a near-interface Si dangling bond with two O and one Si back-bonds at SiO2 on Si(111) (d_int = 1.4 Å (in a-SiO2, from interface #1)) was studied in HISS (remark: one site in one model; one charge is only metastable; the same calculation in HSE06 missed its lab check), where its energy of the 0/-1 charge transition level above the valence-band maximum of silicon equals 2.03 eV.